DFT results

## ZnInGaO4 in R3m, interstitial As, ordered model, charge +3
PBEsol results
remark: its small supercell probably lowers the symmetry
distance from As to O (the 3 nearest O): 1.86 Å
distance from As to Zn (the 3 nearest Zn): 2.50 Å
distance from As to O (the 4th nearest O): 2.59 Å